With DFT-r2SCAN, we obtain for V2ZnAl (space group P4/mmm) an atomic volume of 14 Å³/atom.
With DFT-r2SCAN, we obtain for Sc2CoGe3 (space group Cm) a mean Bader atomic volume of scandium of 11.5 Å³, a mean Bader atomic volume of cobalt of 15.6 Å³ and a mean Bader atomic volume of germanium of 20.5 Å³.
With r2SCAN+rVV10, we obtain for BiCaCl6Rb (space group P-31c) a Rb-site V_zz of -0.007 ×10²¹ V/m², an asymmetry parameter η of the Rb EFG tensor of 0.00, a Rb quadrupolar coupling constant C_Q (absolute value) of 0.023 MHz, a highest-frequency Rb NQR line of 0.011 MHz, a Ca-site V_zz of 0.27 ×10²¹ V/m² and an asymmetry parameter η of the Ca EFG tensor of 0.00.
With DFT-r2SCAN, we obtain for As2CoNiSr (space group I-4m2) a DOS at the Fermi level of 0.52 per eV per atom.
Calculations on PuHfF7 (space group P21) with r2SCAN+U yield a formation energy per atom of -4.1 eV per atom.
With DFT-r2SCAN, we obtain for Al2FeTi6 (space group P-62m) a net magnetization of 0.0 Bohr magnetons per atom.
With DFT-r2SCAN, we obtain for AgIn2 (space group Fm-3m) a formation energy per atom of -0.1 eV per atom.
Calculations on SbTaTi2 (space group Ama2) with DFT-r2SCAN yield a net magnetization of 0.4 Bohr magnetons per atom.